Relaxed structures from a DFT study of these cases:
- bulk wurtzite Zn0.67Mg0.33O; ordered alloy with zigzag chains of the rarer cation, stress-free
- bulk fluorite-type NiSi2; stress-free
- a shorted capacitor of wurtzite Zn0.67Mg0.33O (0001) between Si-ended NiSi2(111) electrodes; 8 cation planes thick, ordered alloy with zigzag chains of the rarer cation, fluorite-type NiSi2 strained to fit the film, abrupt single-domain model

They can include metastable forms, forms that only their symmetry keeps from distorting, and reference structures, such as a clean host or a free molecule. Many lattices were held, and may come from another functional. Learned potentials proposed many of the starting structures, and made any amorphous part.

A periodic stack of film and electrode (24 Mg, 21 Ni, 72 O, 42 Si and 48 Zn atoms), relaxed in r2SCAN+rVV10 with its third lattice vector free:
207
Lattice="0 9.7157 0 -8.4111 4.8578 0 3.0356 -0.8643 30.8158" pbc="T T T"
O -3.739 9.77 0.014
Zn -0.404 3.051 0.1
Mg -2.782 5.328 0.129
Zn -8.036 11.118 0.091
O -0.924 4.878 0.168
O -5.558 3.277 1.849
O -5.644 6.48 1.846
O -2.678 8.024 1.84
O 0.038 9.677 1.849
O -2.791 1.76 1.919
O -5.705 9.633 1.895
O -0.037 3.081 2.027
O -2.898 4.99 2.049
O 0.182 6.53 2.022
Mg -3.717 9.715 2.201
Mg -0.904 4.864 2.344
Mg -6.528 4.854 2.538
Zn -0.979 1.496 2.61
Zn -3.706 3.323 2.603
Zn -3.8 6.614 2.608
Zn -6.607 8.064 2.602
Zn -0.878 8.055 2.575
Zn -6.382 11.332 2.595
O -3.725 9.721 4.293
O -0.921 4.875 4.39
O -6.54 4.869 4.49
O -0.896 8.108 4.535
O -6.462 11.344 4.549
O -0.932 1.573 4.563
O -3.723 3.276 4.559
O -3.758 6.537 4.553
O -6.538 8.099 4.555
Zn -0.038 3.26 5.07
Mg -2.768 4.915 5.059
Zn 0.041 6.449 5.065
Zn -2.789 8.173 5.079
Mg -5.534 9.702 5.082
Zn -2.839 11.305 5.068
Zn -5.617 6.481 5.171
Mg 0.028 9.706 5.17
Zn -5.588 12.988 5.161
O -2.752 4.892 7.043
O 0.011 3.259 7.062
O -5.589 6.477 7.133
O 0.033 6.475 7.059
O -2.778 8.135 7.068
O -5.534 9.721 7.059
O 0.052 9.715 7.125
O -2.794 11.326 7.061
O -5.584 12.985 7.122
Zn -0.917 1.631 7.664
Zn -3.686 3.264 7.651
Mg -0.9 4.874 7.685
Zn -3.695 6.502 7.681
Zn -6.527 8.126 7.665
Zn -0.909 8.086 7.688
Mg -3.694 9.728 7.737
Zn -6.505 11.333 7.664
Mg -6.507 4.869 7.753
O -0.927 1.62 9.649
O -3.728 3.263 9.64
O -6.527 11.335 9.649
O -6.548 4.864 9.708
O -0.945 4.868 9.652
O -3.726 6.49 9.673
O -6.539 8.122 9.65
O -0.932 8.101 9.677
O -3.738 9.72 9.705
Zn 0 3.244 10.257
Mg -2.806 4.866 10.275
Zn -5.61 6.504 10.261
Zn 0.017 6.476 10.26
Zn -2.793 8.095 10.309
Mg -5.617 9.725 10.282
Mg -0.01 9.724 10.28
Zn -2.795 11.369 10.258
Zn -5.593 12.95 10.273
O 0.013 3.258 12.234
O -2.781 4.876 12.241
O -5.616 6.488 12.246
O 0.022 6.467 12.242
O -5.588 9.739 12.242
O 0.016 9.723 12.247
O -2.779 11.372 12.234
O -2.79 8.113 12.32
O -5.589 12.966 12.258
Zn -3.761 6.459 12.833
Zn -0.872 8.09 12.841
Mg -3.725 9.777 12.81
Zn -0.912 1.641 12.862
Zn -3.719 3.258 12.882
Mg -6.528 4.863 12.86
Mg -0.917 4.862 12.861
Zn -6.533 8.123 12.861
Zn -6.527 11.351 12.888
O -0.902 1.624 14.828
O -6.577 4.853 14.824
O -0.961 4.862 14.817
O -6.522 8.148 14.828
O -3.709 9.754 14.797
O -3.705 3.264 14.854
O -3.782 6.489 14.852
O -0.907 8.058 14.861
O -6.529 11.333 14.862
Zn -2.797 8.104 15.052
Zn 0.018 3.264 15.458
Mg -2.806 4.902 15.487
Zn 0.015 6.406 15.521
Zn -5.686 6.484 15.472
Mg -5.561 9.734 15.48
Mg -0.03 9.714 15.482
Zn -2.757 11.36 15.492
Zn -5.585 12.976 15.451
O 0.016 3.267 17.419
O -2.818 4.934 17.437
O -5.726 6.505 17.428
O -0.084 9.616 17.429
O -5.409 9.7 17.421
O -2.69 11.366 17.449
O -5.568 12.958 17.416
O 0.088 6.356 17.497
Mg 0.964 8.064 17.996
Zn 0.82 1.578 18.143
Mg -1.848 3.326 18.075
Zn -4.69 4.887 18.132
Zn -4.595 11.365 18.138
Zn 1.118 4.759 18.187
Mg -4.804 8.013 18.283
Zn -1.624 6.192 18.491
Zn -1.743 9.983 18.506
O -2.768 8.017 18.572
Si -2.747 8.119 20.29
Si -0.238 1.286 20.401
Si 1.982 4.026 20.432
Si -5.078 5.358 20.429
Si -3.98 11.617 20.45
Si -1.528 4.653 20.499
Si 0.891 7.493 20.541
Ni -2.297 10.185 21.097
Ni -1.156 6.778 21.204
Ni -4.74 7.502 21.181
Ni 1.312 -0.119 21.302
Ni -3.498 3.945 21.344
Ni 0.055 3.309 21.398
Ni -5.954 10.923 21.353
Si 1.702 1.952 22.037
Si -1.92 2.522 22.014
Si -3.152 6.074 21.959
Si -0.698 8.857 21.96
Si -4.311 9.552 21.969
Si -5.527 13.022 22.022
Si 0.453 5.393 22.064
Si -1.122 6.772 23.521
Si -4.74 7.471 23.504
Si -2.336 10.207 23.464
Si 0.069 3.313 23.637
Si -3.52 3.975 23.598
Si 1.285 9.584 23.568
Si -5.925 10.922 23.609
Ni -3.118 6.094 24.304
Ni -0.723 8.856 24.284
Ni 1.686 1.945 24.422
Ni -1.934 2.54 24.355
Ni 0.488 5.409 24.433
Ni -4.32 9.519 24.37
Ni -5.553 13.03 24.362
Si -0.315 1.196 25.229
Si -1.534 4.661 25.157
Si -5.104 5.407 25.182
Si 0.863 7.498 25.246
Si -2.701 8.159 25.219
Si -3.957 11.618 25.185
Si 2.094 4.009 25.323
Si -0.73 8.866 26.628
Si -1.951 2.549 26.721
Si -3.071 6.093 26.702
Si -5.561 13.07 26.74
Si 1.671 1.938 26.827
Si 0.508 5.421 26.835
Si -4.321 9.513 26.811
Ni -1.516 4.628 27.393
Ni -5.061 5.425 27.423
Ni -3.986 11.65 27.42
Ni -0.362 1.148 27.528
Ni -2.623 8.153 27.522
Ni 0.833 7.581 27.551
Ni 2.085 4.009 27.697
Si -3.507 3.99 28.287
Si -0.06 3.178 28.404
Si 2.449 6.281 28.423
Si -1.071 6.616 28.406
Si -4.524 7.401 28.433
Si 1.402 9.706 28.43
Si -2.483 10.276 28.406
O 1.853 0.428 30.098
O -0.5 2.836 30.098
O -3.507 3.971 30.053
O -0.893 6.019 30.074
O 2.353 6.891 30.092
O -3.954 7.191 30.106
O -3.088 10.405 30.092
Zn 0.45 7.434 30.643
Zn -2.39 2.44 30.741
Zn -2.752 5.688 30.74
Mg -2.579 8.598 30.735
Mg -5.37 13.535 30.734
Zn 0.013 0.944 30.751
